First-principles data

Within r2SCAN+U, Sr3Ca5Mn5Ti3O24 (P1) is found to have a nearest neighbours (Mn–O) of 1.86 Å, a nearest neighbours (Ti–O) of 1.91 Å, a nearest neighbours (Ca–O) of 2.37 Å and a nearest neighbours (Sr–O) of 2.46 Å.
Within DFT-r2SCAN, SrMgF4 (Cmc2_1) is found to have a nearest neighbours (Mg–F) of 1.94 Å and a nearest neighbours (Sr–F) of 2.45 Å.
Within DFT-r2SCAN, KY2AgS4 (Cmcm) is found to have a nearest neighbours (Ag–S) of 2.48 Å, a nearest neighbours (Y–S) of 2.74 Å and a nearest neighbours (K–S) of 3.07 Å.
Within DFT-r2SCAN, AgCrHfS4 (Imma) is found to have a nearest neighbours (Cr–S) of 2.44 Å, a nearest neighbours (Ag–S) of 2.46 Å and a nearest neighbours (Hf–S) of 2.54 Å.